Simulation summary

Formula  Space group  Theory  Shear modulus (Hill average) [GPa]  Young's modulus (Hill average) [GPa]  Elastic constant C11 [GPa]  Elastic constant C12 [GPa]  Elastic constant C13 [GPa]  Elastic constant C33 [GPa]
GeNi2Si  Pmm2  MACE-MPA-0 (machine-learned potential)  54.73  147.1  169.8  145.1  112.1  384.6